First-principles data

When AsSiTa (No. 129) (r2SCAN-optimized geometry) is calculated with r2SCAN + SOC, the ⟨vF⟩ is 3.99 ×10⁵ m/s.
When gaseous TaF5(PH3)⁻ (doublet, anion of: pentafluoro(phosphine)tantalum) is calculated with ωB97X-D3(BJ), the vibrational zero-point energy is 0.988 eV.
We ran B2GP-PLYP-D3(BJ)//ωB97X-D3(BJ) on the gas-phase dissociative electron attachment e⁻ + AlH(OtBu) → Al(OtBu) + H⁻ (remark: not checked against measurements) and found that its thermochemical threshold Eth(0 K) is 0.89 eV.
When gaseous V(nPr)Cl3 is calculated with ωB97M-V//PBE0-D3(BJ), the spin multiplicity 2S+1 of the electronic ground state is 2.
When the reaction O-H* + HfCpCl3 → O-Hf(C5H5)Cl2* + HCl (HfCpCl3 = trichloro(cyclopentadienyl)hafnium) at a full inhibitor layer of (dimethylamino)trimethylsilane (bound by SiMe3(NMe2) + H* → SiC3H9* + C2H7N; 2.8 per nm²) on amorphous SiO2 with 4.1 OH per nm² (1.45 nm² cell, gas at 10 Pa) is calculated with transition-state theory on ωB97M-V//r2SCAN+rVV10 (remark: not checked against measurements; one patch of a glass that a learned potential made; the slab has a lower form; with estimated vibrations), the base-10 logarithm of the unimolecular rate constant from the adsorbed state in s⁻¹ at 250 °C is -7.2.
When a nitrogen atom occupying an oxygen lattice site in monoclinic HfO2 (O site surrounded by 3 Hf atoms averaging 2.08 Å away, m_tot(q = +2) = 1 μB, m_tot(q = +1) = 0 μB, q = +2 not in its ground-state configuration) is calculated with DD-r2SCAN (remark: one charge is never the lowest (negative U); such values missed their lab check), the Franck–Condon shift dFC in charge state +2, from the geometry of charge state +1 is 1.39 eV, the Huang–Rhys factor S for relaxation in charge state +2 from the geometry of charge state +1 is 34, the accepting-mode phonon energy ħΩ for charge state +2, along the +2/+1 configuration coordinate is 36 meV, the Franck–Condon shift dFC in charge state +1, from the geometry of charge state +2 is 1.42 eV, the Huang–Rhys factor S for relaxation in charge state +1 from the geometry of charge state +2 is 34 and the accepting-mode phonon energy ħΩ for charge state +1, along the +2/+1 configuration coordinate is 37 meV.
We ran ωB97M-V//ωB97X-D3(BJ) on the gas-phase dissociative ionization e⁻ + ZrF2(NMe2)2 → ZrF2(NMe2) + NMe2⁺ + 2 e⁻ (remark: not checked against measurements; a ground state's spin is unsure; the ion is taken intact, though it has a lower isomer) and found that its thermochemical threshold Eth(0 K) is 12.56 eV.
We ran r2SCAN with HSE06 band edges on an indium atom occupying a niobium lattice site in ferroelectric LiNbO3 (remark: a charge may not be stable; the host's gap is unsure; the carriers probably lie mostly on the host's atoms) and found that its (3+/2+) thermodynamic transition level above the valence band edge is 1.04 eV and its (3+/2+) thermodynamic transition level below the conduction band edge is 3.99 eV.